Calculated properties

Nb2VO4 [Pnnm], (210) surface
functional: r²SCAN+U
remark: may be polar
surface energy: 1.98 J/m2

Al1 N1 Nd2 O5 Ti1 (100) surface [P2_1/m]
functional: r²SCAN+rVV10
surface energy: 1.73 J/m2

Cd3Zn5Br16 [P2/m], (111) surface
functional: r²SCAN+rVV10
surface energy: 0.19 J/m2

Mg3 N2 (11-20) surface [P6_3/mmc]
functional: r²SCAN
surface energy: 1.47 J/m2

Lu1 O6 Pb1 Sr1 Ta1 (100) surface [P2_1]
functional: r²SCAN
surface energy: 1.25 J/m2

CsMnGaF7 [C2], (100) surface
functional: r²SCAN
remark: perhaps lowered by a distortion
surface energy: 0.49 J/m2

Pt4 Si3 Zn1 (111) surface [Pm]
functional: r²SCAN
surface energy: 1.61 J/m2

Cu2 La4 O9 (111) surface [Pbcn]
functional: r²SCAN+U
surface energy: 1.01 J/m2

Ga1 Rh3 S6 (121) surface [P2_1]
functional: r²SCAN
remark: may be polar
surface energy: 1.03 J/m2

B6 Co1 Sc1 V1 (11-5) surface [P2/m], spin-paired calculation
functional: r²SCAN
surface energy: 2.41 J/m2

N5 P1 Si2 Zn1 (20-1) surface [P2_1]
functional: r²SCAN
surface energy: 1.61 J/m2

Ag6 Li1 Pd1 (110) surface [Fm-3m]
functional: r²SCAN
surface energy: 1.09 J/m2

C1 Cr2 Pr1 Si2 (103) surface [P4/mmm]
functional: PBEsol
surface energy: 2.00 J/m2

B1 Nb2 Se1 (0001) surface [P6_3/mmc]
functional: PBEsol
surface energy: 1.31 J/m2

Al1 F1 O1 (11-20) surface [P-6m2]
functional: r²SCAN
surface energy: 0.62 J/m2

N3 W1 Y1 (010) surface [C2/c]
functional: r²SCAN
surface energy: 1.26 J/m2

TlAgTe [Pnma], (210) surface
functional: r²SCAN+rVV10
remark: perhaps lowered by a distortion
surface energy: 0.44 J/m2

B4 C2 Ni4 Sc1 Zr1 (110) surface [P4/mmm], spin-paired calculation
functional: r²SCAN
surface energy: 2.00 J/m2

S3 Sb1 Sc1 (100) surface [Pnma]
functional: r²SCAN
surface energy: 0.45 J/m2

Ni3 P2 (001) surface [C2/m], spin-paired calculation
functional: r²SCAN
surface energy: 0.81 J/m2

Br1 Cl5 Rb2 (101) surface [P2_1/m]
functional: r²SCAN+rVV10
surface energy: 0.24 J/m2

Co1 In2 Zn1 (111) surface [P4_2/mnm], spin-paired calculation
functional: r²SCAN
surface energy: 1.07 J/m2

Ge1 Se2 Sn1 (021) surface [Pmn2_1]
functional: r²SCAN+rVV10
surface energy: 0.35 J/m2

KGaSnSi4P2 [P3m1], (10-12) surface
functional: r²SCAN+rVV10
surface energy: 0.82 J/m2

RuAl3 [Pm-3m], (111) surface
functional: r²SCAN
surface energy: 0.90 J/m2

Se2 Si1 Y3 (150) surface [Immm]
functional: r²SCAN
surface energy: 0.76 J/m2

Cl24 Ge4 Pd1 Rb6 (101) surface [C2/m]
functional: r²SCAN
surface energy: 0.08 J/m2

B1 H1 O1 (001) surface [Pmmn]
functional: r²SCAN+rVV10
surface energy: 0.13 J/m2

Cu1 K1 O2 (20-1) surface [C2/m]
functional: r²SCAN+U
remark: may be polar
surface energy: 1.23 J/m2

Cd1 Te2 (100) surface [Pa-3]
functional: r²SCAN+rVV10
surface energy: 0.35 J/m2

O52 Sn27 (100) surface [P2/m]
functional: r²SCAN
surface energy: 0.62 J/m2

Al1 Ge4 In1 Na2 (100) surface [Cc]
functional: r²SCAN+rVV10
remark: may be polar
surface energy: 0.85 J/m2